Computed values

compound  case  method  remark  result
the aqueous conversion of [Ni(OH)3(H2O)3]⁻ (distorted octahedral, triplet) to [Ni(OH)3(H2O)]⁻ (tetrahedral, triplet)  balanced by liquid water  ωB97M-V/SMD//B3LYP-D4 with no outer waters  not checked against measurements  ΔG⦵ at 25 °C -12.1 kJ mol⁻¹
CHCCHCO adsorbed on the Si-terminated CoSi2(111) surface  -  RPBE//rev-vdW-DF2  the same calculation in rev-vdW-DF2 missed its lab check on binding energies  Gibbs adsorption energy within the harmonic approximation at 200 °C and 10 Pa -0.27 eV; Gibbs adsorption energy within the harmonic approximation at 300 °C and 10 Pa 0.06 eV; Gibbs adsorption energy within the harmonic approximation at 400 °C and 10 Pa 0.39 eV
aqueous cleavage of the Si-N bond of Si(NH2)3-NHSiH3 (a cluster model of silicon nitride) by H2O2 (keeping its O-O bond)  3 additional explicit H₂O, etchant at 1 mol L⁻¹, associative reaction path  r2SCAN-D4/SMD//B3LYP-D4  this method missed its lab check  Gibbs free energy of the reactant complex relative to the separated reactants at 25 °C 4.9 kJ mol⁻¹; G_rel of the 1st TS (forming Si–O bond, 25 °C, zero at separated reactants) 44.1 kJ mol⁻¹; Gibbs free energy of the first intermediate (adduct) relative to the separated reactants at 25 °C -13.5 kJ mol⁻¹; Gibbs free energy change from the isolated reactants to the second transition state (hydrogen transfer) at 25 °C 21.9 kJ mol⁻¹; Gibbs free energy change from the separated reactants to the second intermediate, an adduct, at 25 °C 15.9 kJ mol⁻¹; TS3 free energy vs. free reactants (Si-N bond rupture, 25 °C) 25.4 kJ mol⁻¹
AlH(CH3)2Cl* + Cu* → AlH(CH3)Cl* + Cu(CH3)* on Al-terminated θ-CuAl2(001)  -  harmonic transition-state theory on r2SCAN+rVV10//rev-vdW-DF2  the same calculation in rev-vdW-DF2 missed its lab check on barriers; further bonds break past the saddle  common logarithm of the rate constant of the back reaction in s⁻¹ per site, at 300 °C and unit coverages 4.2
(101) surface of α-cristobalite SiO2 at a coverage of 4.9 NH2 nm⁻²  reaction N-H* + AlMe3 → N-AlMe2* + CH4 (first ligand exchange), lateral cell size 1.63 nm²  transition-state theory on rev-vdW-DF2//r2SCAN+rVV10  r2SCAN+rVV10 missed its lab check on barriers; the surface is metastable, as it has a lower form  base-10 logarithm of the forward reaction rate constant (s⁻¹) from the adsorbed complex at 100 °C -2.8; base-10 logarithm of the forward reaction rate constant (s⁻¹) from the adsorbed complex at 200 °C 0.3; base-10 logarithm of the forward reaction rate constant (s⁻¹) from the adsorbed complex at 300 °C 2.3; base-10 logarithm of the forward reaction rate constant (s⁻¹) from the adsorbed complex at 400 °C 3.7
gas-phase reaction Al(iBu)3 + HF → Al(iBu)2F + isobutane  -  r2SCAN-D4//PBE0-D3(BJ)  not checked against measurements; the reactants first form a complex; the barrier from the reactants' complex may be much higher  single-step enthalpy barrier at 298 K from separated reactants -37.9 kJ mol⁻¹
neutral S atom interacting with a neutral Ti atom in vacuum  lowest state found, E(AB) − E(A) − E(B)  scalar-relativistic ωB97M-V  not checked against measurements  two-body interaction energy at 1 Å separation 70.31 eV; two-body interaction energy at 1.1 Å separation 44.45 eV; two-body interaction energy at 1.2 Å separation 28.58 eV; two-body interaction energy at 1.3 Å separation 17.34 eV; two-body interaction energy at 1.4 Å separation 9.400 eV; two-body interaction energy at 1.5 Å separation 4.097 eV
C2H4 adsorbed on Mo/N-terminated β-Mo2N(001)  -  r2SCAN+rVV10//rev-vdW-DF2  the same calculation in rev-vdW-DF2 missed its lab check  E_ads (negative if bound) -1.69 eV; E_f (vs. CH4(g), H2(g)) 0.93 eV
surface-hydroxylated m-HfO2(-111) (2.3 OH_t and 2.3 OH_br per nm²)  F atom (bonded to C; one of 6 alike) of intact adsorbed octafluorocyclobutane, coverage = 0.76/nm2  HSE06 ΔSCF on r2SCAN+rVV10 geometries  not checked against measurements  F 1s BE shift (reference: F attached to C in C4F8 vapor) -0.40 eV
amorphous InGaZnO4 quenched at 3 K/ps  Ga atom (neighbours O at 1.85, 1.87 and 1.87 Å; nearest metal Ga at 3.15 Å; 1.87 Å from the defect) with the most spin in its sphere at an O vacancy (charge +1; the missing O was bonded to 1 In, 1 Ga and 1 Zn; nearest metals Ga at 1.9 Å, In at 2.1 Å, Zn at 2.2 Å, Ga at 3.6 Å and Ga at 3.7 Å)  HSE06 on r2SCAN geometries  not checked against measurements; a learned potential made the glass; this method's Ga and In couplings were 30 to 70% too small in two measured radicals; the isotropic part lacks core polarization; this form is never the stable one in HSE06  isotropic average Tr(A)/3 of the ⁶⁹Ga hyperfine tensor 2504 MHz; smallest-magnitude principal value of the ⁶⁹Ga hyperfine tensor 2431 MHz; intermediate-magnitude principal value of the ⁶⁹Ga hyperfine tensor 2432 MHz; largest-magnitude principal value of the ⁶⁹Ga hyperfine tensor 2649 MHz
hydroxylated monoclinic ZrO2(-111), with 4.5 bridging OH per nm²  reaction C4H12NOSi* + H2O → C4H13NOSi + OH* at a full inhibitor layer of bis(dimethylamino)dimethylsilane (bound by SiMe2(NMe2)2 + H* → SiC4H12N* + C2H7N; 2.3 per nm²), 1.33 nm² cell, gas at 10 Pa  transition-state theory on optB88-vdW//r2SCAN+rVV10  r2SCAN+rVV10 missed its lab check on layers' densities and losses; a higher saddle may lie on the way  Arrhenius activation energy at 250 °C, relative to the adsorbed state 1.41 eV; log10 of the forward rate constant from the adsorbed state (s⁻¹) at 250 °C -0.9; log10 of the backward rate constant (s⁻¹) at 250 °C 2.8; log10 γ (γ = reaction probability per collision) at 250 °C -9.3
reaction 1/2 [Cu(Me-amd)]2(g) → Cu(s) + CH3CHNCH3(g) + HCN(g) + 1/2 H2(g)  Me-amd: N,N'-dimethylacetamidinate  ωB97M-V with measured sublimation enthalpies  this method missed its lab check  change in enthalpy on reaction, ΔH, at 298 K 1.07 eV
4H-SiC(0001), with one OH on each top Si atom  O atom (bonded to O and Si of the surface) of reacted atomic O (turned into HO2 (with OH from the slab, on Si)), coverage 1.02 per nm²  HSE06 ΔSCF on r2SCAN+rVV10 geometries  an idealized termination; other products may be lower; less sure, as electrons probably drifted into a level that the hole pulls down  BE(O 1s) relative to E_vac of the surface prior to adsorption (single-line experimental calibration) 537.64 eV
the reaction N2H4* → NH2NH* + H* on Ru(0001) precovered with 11.8 O per nm²  1.02 nm² cell  optB88-vdW//rev-vdW-DF2  the same calculation in rev-vdW-DF2 missed its lab check on clean surfaces' barriers; any barrier to entering the layer is left out  transition-state energy relative to the gas-phase reactant 0.10 eV
the reaction H2* + Cl* → HCl* + H* on Si-terminated Mo3Si(110)  -  rev-vdW-DF2  -  d(H–H) at the saddle point for the bond being cleaved 1.17 angstrom; transition-state H–Cl distance for the bond being formed 1.47 angstrom; ν_imag of the transition state (magnitude, slab frozen) 306 cm-1; net Bader charge on the adsorbate in the activated complex -0.47 e; zero-point vibrational energy correction to the forward reaction barrier -0.11 eV
neutral Br atom interacting with a neutral La atom in vacuum  lowest state found, E(AB) − E(A) − E(B)  scalar-relativistic MP2  not checked against measurements  two-body interaction energy at 1 Å separation 243.1 eV; two-body interaction energy at 1.1 Å separation 166.3 eV; two-body interaction energy at 1.2 Å separation 115.2 eV; two-body interaction energy at 1.3 Å separation 79.64 eV; two-body interaction energy at 1.5 Å separation 36.56 eV; two-body interaction energy at 1.6 Å separation 23.90 eV